HSE06 hybrid DFT run on ordered In0.5Ga0.5N [I-42d], (101) facet, a half-occupied layer of N termination above In, from the bulk band edges finished: ionization energy = 4.93 eV
r2SCAN+U run on (NixMg1−x)2GeO4 (x = 0.25) [Fd-3m], random solid solution finished: mean nearest neighbour distances (Ni–O) = 2.07 Å, mean nearest neighbour distances (Mg–O) = 2.06 Å
HSE06 hybrid DFT run on AgTi4(PO4)6 [P-1], (100) facet, AgO (out of AgO2) termination above O, from the bulk band edges finished: electron affinity = 7.45 eV
HSE06 hybrid DFT run on monoclinic SiP2O7, (001) facet, O termination above O, from the bulk band edges finished: ionization energy = 11.63 eV
r2SCAN+rVV10 run on BiGeTe3 [P-31m], small hole polaron (remark: no self-trapped carrier was found) finished: trapping energy = 0.00 eV
r2SCAN with HSE06 band edges run on BeSiAsP [Cc], C_{As} center, optimal growth conditions for forming the defect finished: formation energy with Fermi level at valence band top (charge 0) = 2.52 eV, formation energy with Fermi level at valence band top (charge -1) = 2.57 eV
r2SCAN+rVV10 run on Cs2CeCl6 [P-3m1], (01-11) facet, 2 Cl termination above Cl finished: surface energy = 0.18 J/m2
RPA+ on r2SCAN's orbitals run on TiO2, Cu migration by the interstitial mechanism, rutile, charge +2, unpaired electrons: 1 (remark: this method missed its lab check) finished: migration barrier (along [0 0 1]) = 0.26 eV